DFT results

DFT (PBEsol) gives Be1 Hg1 Mg2 S4 in R3m an average volume per atom of 21.0 A^3/atom.

PET-MAD-S 1.6 (machine-learned potential) gives Ag1 Bi1 Br3 Cl3 Fr2 in Fmm2 an average volume per atom of 33.9 A^3/atom.